Compound  Symmetry  Case  Method  Remark  Oxygen-17 hyperfine interaction tensor eigenvalue closest to zero [MHz]  ¹⁷O principal hyperfine coupling constant (middle by magnitude) [MHz]  Principal component of A(¹⁷O) with the largest absolute value [MHz]  Core spin-polarisation contribution to A_iso(¹⁷O) [MHz]
MgO  Fm-3m  Rh on Mg's site, charge +2, spin 1/2, about D4h symmetry, nucleus: O with 1 Rh at 1.99 Å and 5 Mg at 2.15 to 2.29 Å, 1.99 Å from the atom with the most spin, mean of 4 alike  HSE06  -  6.27  7.96  -30.0  8.78
rutile germanium dioxide  #136  As on the Ge site (As_{Ge}), charge 0, spin 1/2, about D2h symmetry, nucleus: O with 3 Ge at 1.87 to 1.91 Å, 4.42 Å from the atom with the most spin, mean of 8 alike  HSE06  this charge is never the stable one  -6.70  -6.75  -9.26  0.47